First-principles data

| crystal | space group | case | method | remark | result |
|---|---|---|---|---|---|
| wurtzite GaN | P63mc | Al on Ga's site next to B on Ga's site, charge +1, spin 1/2, about Cs symmetry, nucleus: B with 3 N at 1.53 Å, part of the defect, 2.77 Å from the atom with the most spin | DFT-HSE06 | - | ¹¹B quadrupolar coupling constant C_Q 3.68 MHz; asymmetry parameter η 0.00; net unpaired spin inside the atomic Voronoi polyhedron 0.000 electrons; site-projected net spin of p character (PAW sphere) -0.005 electrons |
| B1 magnesium oxide | - | F_O–B_Mg complex, charge -1, spin 1/2, about Cs symmetry, nucleus: B with 1 O at 1.41 Å and 3 Mg at 2.25 to 2.50 Å, part of the defect and with the most spin | DFT-HSE06 | - | ¹¹B quadrupolar coupling constant C_Q 4.12 MHz; asymmetry parameter η 0.24; net unpaired spin inside the atomic Voronoi polyhedron 0.641 electrons; atomic s spin population ρ_s (PAW sphere) 0.056 electrons; site-projected net spin of p character (PAW sphere) 0.310 electrons |
| boron nitride | F-43m, #216 | S_N–C_N complex, charge +1, spin 1/2, about Cs symmetry, nucleus: B with 3 N at 1.56 to 1.59 Å and 1 C at 1.57 Å, 1.57 Å from the atom with the most spin, mean of 2 alike | r2SCAN on HSE06 geometries | - | ¹¹B quadrupolar coupling constant C_Q -1.39 MHz; net unpaired spin inside the atomic Voronoi polyhedron -0.004 electrons |
| 3C-silicon carbide | - | B_Si–B_C complex, 3C polytype, charge +1, spin 1/2, about Cs symmetry, nucleus: B with 3 C at 1.64 Å, part of the defect, 2.51 Å from the atom with the most spin | r2SCAN on HSE06 geometries | probably depends on the cell's size | ¹¹B quadrupolar coupling constant C_Q 3.80 MHz; net unpaired spin inside the atomic Voronoi polyhedron 0.003 electrons |